Calculated properties

Ge-I, Pd_Ge, most stable geometry for each charge state | DD-r2SCAN (remark: the spin is unsure) | trap level Et − Ev (1-/0): 0.43 eV | pressure coefficient of the (0/-1) transition level relative to the valence band maximum: 7 meV/GPa | pressure coefficient of the (0/-1) transition level relative to the conduction band, as depth below the CBM: 41 meV/GPa
HfZrO4 [Pc], Al on Zr's site next to W on Hf's site, an ordered alloy, in its lowest form at each charge | DD-r2SCAN (remark: its two charges lie on unlike sites or axes; not checked against measurements) | trap level Et − Ev (0/1+): 3.61 eV | pressure coefficient of the (+1/0) transition level relative to the valence band maximum: -3 meV/GPa | pressure coefficient of the (+1/0) transition level relative to the conduction band, as depth below the CBM: 16 meV/GPa